Calculated properties

Within MACE-MPA-0 (machine-learned potential), Pt5SbSc [P4/mmm] is found to have an elastic constant C44 of 70.20 GPa, a Poisson's ratio (Hill average) of 0.341, a longitudinal speed of sound in a polycrystal of 4.117 km/s, a transverse speed of sound in a polycrystal of 2.024 km/s and an elastic Debye temperature of 259.7 K. nickel(II) tungstate [P2/c] was studied in r²SCAN (remark: doubtful), where its hole mass (harmonic mean over directions) equals 2.293 m_e. cesium lead tribromide [Amm2] was studied in DFT-LDA, where its energy of formation equals -1.58 eV/atom. AuCs4O2RbTe [P4/mmm] was studied in rSCAN (remark: doubtful), where its hole mass (harmonic mean over directions) equals 1.855 m_e. PtS4Ta3Te4 [R3m] was studied in r²SCAN, where its volume equals 24.1 Å³/atom. ZrPt2Se6 [C2/m] (+2.4% biaxial strain in the (001) plane) was studied in PET-MAD-S 1.6+D3(BJ) (machine-learned potential), where its energy relative to the unstrained cell equals 5.616 meV/atom and its mean in-plane stress, positive in tension equals 1.622 GPa. HfMo3N6Ti2 [P3m1] was studied in MACE-MPA-0 (machine-learned potential), where its volume equals 10.3 Å³/atom. CaFeSb2 [P4/nmm] (at 2 GPa) was studied in GGA-PBEsol, where its volume equals 21.9 Å³/atom.